Simulation summary

[r2SCAN on r2SCAN+rVV10 geometries] clean W(110), S atom (bonded to H and C, and to 2 W of the surface) of intact adsorbed PhSH, surface coverage 0.88 nm⁻² (remark: at best metastable, as a reacted form is lower): Bader effective charge of sulfur in the ground state = -0.23 e, QTAIM charge of S in the presence of the core hole, including the hole's charge = -0.37 e, change in adsorbate Bader electron population from the ground state to the core-hole state (overestimates electron transfer) = 0.86
[ωB97M-V//ωB97X-D3(BJ)] removal of one neutral chlorine atom from gaseous ZnCl(OSiH3)⁻ to leave Zn(OSiH3)⁻ (remark: not checked against measurements): 0 K dissociation energy = 3.38 eV
[DFT-r2SCAN] low-density amorphous InGaZnO4 (4.75 g/cm³), In atom (bonded to 4 O; 3.99 Å from the defect) at interstitial H (charge -1; as H on metal; nearest metals Zn at 1.7 Å, In at 2.1 Å, Zn at 2.9 Å, In at 2.9 Å and Ga at 3.3 Å) (remark: such values missed their lab check, which had only other elements; a learned potential made the glass; usually not the lowest form at this charge; the sign means little, as η is near 1): ¹¹⁵In nuclear quadrupole coupling constant (C_Q) = 134 MHz, asymmetry parameter η of the electric field gradient tensor = 0.98
[r2SCAN+rVV10//rev-vdW-DF2] the reaction SiO* → O* + Si* on Al-terminated θ-CuAl2(001) (remark: the same calculation in rev-vdW-DF2 missed its lab check): intrinsic activation energy of the surface step, from the adsorbed reactant = 0.54 eV, transition-state energy relative to the gas-phase reactant = -2.43 eV
[rev-vdW-DF2] reaction Ni(PF3)4* → Ni(PF3)3* + PF3* on Al/Ni-terminated NiAl(110) precovered with 4.9 Al(CH3) per nm², cell cross-section 1.64 nm^2 (remark: this method missed its lab check on clean surfaces' barriers; any barrier to entering the layer is left out; only an estimate, as no saddle converged): transition-state energy relative to the gas-phase reactant = 0.12 eV
[r2SCAN+rVV10 on rev-vdW-DF2 geometries] clean Cu(111), ordered monolayer of the thiol C12H23F3S (R-SH → RS* + ½ H2, R = 12,12,12-trifluorododecyl) (remark: not checked against measurements; without the metal adatoms that real thiolates bind; a small difference, which magnifies errors): energy change per molecule added on taking the packing density from 3.04 to 3.64 per nm² (negative if energy is released) = -2.4 eV, energy change per molecule added on taking the packing density from 3.64 to 4.55 per nm² (negative if energy is released) = -2.1 eV
[DFT-r2SCAN] amorphous mixed oxide of indium, gallium and zinc in the atomic proportions 1:1:2, O atom (bonded to 1 In, 1 Ga and 2 Zn; 3.85 Å from the defect) at an O vacancy holding two H (charge +2; as one H on metal and a hydroxyl; the missing O was bonded to 1 In and 3 Zn; nearest metals Zn at 2.0 Å, Zn at 2.0 Å, In at 2.1 Å, Zn at 2.4 Å and Zn at 3.6 Å) (remark: such values missed their lab check; a learned potential made the glass): nuclear quadrupole coupling constant C_Q of ¹⁷O = 2.22 MHz, asymmetry parameter η of the electric field gradient tensor = 0.68
[harmonic transition-state theory on optB88-vdW//rev-vdW-DF2] elementary step CH3CH(CH3)NCHCNCH(CH3)CH3* + * → CH3CH(CH3)NCHCNC(CH3)CH3* + H* on NiSi2(111) with Si termination (remark: the same calculation in rev-vdW-DF2 missed its lab check on barriers): log10 of the forward rate coefficient in s⁻¹ at 200 °C = 7.0, log10 of the forward rate coefficient in s⁻¹ at 300 °C = 8.0, log10 of the forward rate coefficient in s⁻¹ at 400 °C = 8.8, log10 of the backward rate constant in site⁻¹ s⁻¹ at 300 °C and unit coverages = 10.3
[HSE06 ΔSCF on r2SCAN+rVV10 geometries] hydroxylated α-Al2O3(0001) surface with 15.3 bridging OH groups per nm², C atom (in C6H6N; bonded to H and 2 C; one of 5 alike) of the adsorbed product of the step OH* + aniline → NHPh* + H2O, surface coverage 0.73 nm⁻² (remark: the product may have lower forms): C 1s core-electron binding energy (CEBE) from the adsorbate-free substrate's vacuum level on a scale anchored to one measured line = 288.42 eV
[RPBE//rev-vdW-DF2] SiClCH3 on Ni/Si-terminated NiSi(111) (remark: the same calculation in rev-vdW-DF2 missed its lab check): formation energy with CH4(g), SiH4(g), HCl(g) and H2(g) as reference species = -0.85 eV
[transition-state theory on rev-vdW-DF2//r2SCAN+rVV10] amorphous TiO2 with 4.1 OH per nm², carrying the product of O-H* + MoF6 → O-MoF5* + HF (with that O pulled off the surface in the product's settled form), reaction MoOF5* + H2 → MoHF5(OH)*, lateral cell area 1.46 nm², under 10 Pa of gas (remark: not checked against measurements; one patch of a glass that a learned potential made; the precursor's own reaction is doubtful; the reference surface relaxed to a lower form; with estimated vibrations): log10 of the rate constant from the adsorbed state in s⁻¹ at 250 °C = -11.3
[rev-vdW-DF2] molybdenum replacing one host atom in the outermost plane of the ruthenium (10-11) surface: Mo height above the topmost atoms of the clean surface = 0.04 Å, displacement Δr of Mo from its nominal lattice site = 0.05 Å, shortest d(Mo–Ru) = 2.56 Å, partial charge on Mo from Bader analysis = 0.61 e, maximum atomic displacement d_max in the host = 0.03 Å
[RPA@PBEsol//r2SCAN+rVV10] WF6 adsorbed on hydroxylated monoclinic HfO2(-111) with 2.3 × 10¹⁴ terminal and 2.3 × 10¹⁴ bridging OH per cm², molecular adsorption, coverage 0.76 nm⁻² (remark: not checked against measurements): Ead (negative values indicate attraction to the surface) = -2.43 eV
[r2SCAN+rVV10] antipolar orthorhombic (Pbca) HfO2 doped with 9.38 cat.% Ni, charge-compensated by oxygen vacancies on 4.69% of the O sites, σ = 0, single SQS configuration, Hf29Ni3O61 (remark: an electronic state is unsure): mean Bader net atomic charge on nickel = 1.30 e, mean Bader net atomic charge on hafnium = 2.72 e, mean Bader net atomic charge on oxygen = -1.36 e
[a mean-field microkinetic model on rev-vdW-DF2 (worse than guessing on published processes)] thermal ALD of Mo on Mo(321) from MoH2Cp2, then O2, doses: 10 Pa for 2 s then 100 Pa for 10 s, with 5 s purges (remark: this model missed its lab check; every site acts as a step edge in the model; the precursor already loosens a ligand as it lands; the model has no sink for the precursor's carbon, so any that stays limits growth; saturation is unsure, as dense layers rebuild the surface; self-limited growth): net Mo growth per cycle at 300 °C = 2.1 atoms/nm², net Mo growth per cycle at 400 °C = 2.0 atoms/nm²
[PBEsol on r2SCAN+rVV10 geometries] wurtzite GaN(0001) capacitor with short-circuited Cu(111) electrodes, idealized single-domain stack with sharp interfaces, film of 8 cation planes, its in-plane lattice imposed on cubic close-packed Cu (remark: the same calculation in HSE06 missed its lab check; in GaN, electron barriers came out too high and hole barriers too low): electron barrier height for polarization directed away from the interface = 0.82 eV, EC − EF at the interface that the polarisation points towards = 0.90 eV, Φp (P pointing away from the interface) = 1.09 eV, p-type Schottky barrier with polarisation pointing towards the interface = 1.01 eV
[DFT (LDA)] cubic (zinc blende) Al0.67Sc0.33N with 12.5 cation% substitutional Mg and compensating N vacancies (4.17% of N sites), σ = 0, single SQS configuration, Al26Sc16Mg6N46 (remark: not checked against measurements): ΔE relative to wurtzite = 134.4 meV per formula unit
[DFT-r2SCAN] theta-CuGa2, geometry optimized at the r²SCAN level: vF (Fermi-surface average) = 12.7 ×10⁵ m/s
[DFT-r2SCAN] ZB AsGa, Mn_Ga: unpaired-spin count for q = 0 = 4, unpaired-spin count for q = -1 = 5, m_loc(Mn), q = 0, PAW-sphere projection = 4.04 μ_B, m_loc(Mn), q = -1, PAW-sphere projection = 4.20 μ_B
[transition-state theory with Eckart tunneling on ωB97M-V//ωB97X-D3(BJ)] gas-phase ligand-exchange reaction IrF6 + TiCl4 → IrClF5 + TiCl3F (remark: not checked against measurements; strong spin-orbit coupling is left out): log₁₀ reaction probability per collision (100 °C, high-pressure limit) = -13.3, log₁₀ reaction probability per collision (200 °C, high-pressure limit) = -11.3, log₁₀ reaction probability per collision (300 °C, high-pressure limit) = -10.0, log₁₀ reaction probability per collision (400 °C, high-pressure limit) = -9.1
[r2SCAN+rVV10] Si(100)-(2×1), with one H on each dimer atom, etch step (*Si)2SiF2 + HF(g) → (*Si)SiF3 + *SiH (HF breaking the Si-Si back bond; once the site has reacted with 1 HF), 1.18 nm² cell: zero-point correction to the activation barrier from the adsorbed state = -0.14 eV, ZPVE correction to the saddle-point energy relative to isolated reactants = -0.07 eV, ΔZPE of adsorption before reaction = 0.06 eV, difference in zero-point vibrational energy between the product and the separated reactants = 0.03 eV
[RPBE on r2SCAN geometries] Ta (space group Im-3m), Ru migration by the vacancy mechanism, on Ta's site, paired with a vacancy of Ta (remark: not checked against measurements): 3D migration barrier = 1.77 eV, highest saddle-point energy for solute jumps, relative to the most stable solute–vacancy pair = 1.77 eV, Eb(solute–vacancy), with Eb > 0 for attraction = 0.26 eV
[RPBE//rev-vdW-DF2] surface reaction Ta(CH3)3Cl2* + AlH3* ⟶ Ta(CH3)3Cl* + AlH3Cl* on the Al-terminated Al3Ta(110) slab (remark: an adsorbed state has a lower form, perhaps behind a barrier; a lower path, on which other bonds change too, may exist): reaction barrier referenced to the separately adsorbed reactants = 1.46 eV
[r2SCAN+rVV10] Sc-doped monoclinic HfO2 (P21/c) with Sc on 12.5% of cation sites and charge-compensating vacancies on 3.12% of O sites, coherent with the (111) plane of the polar phase at +2% biaxial strain, in its own most stable orientation, one SQS supercell (Hf28Sc4O62) (remark: not checked against measurements): shortest pseudocubic lattice parameter = 4.948 Å, intermediate pseudocubic lattice constant = 5.097 Å, largest of the three pseudocubic cell lengths = 5.297 Å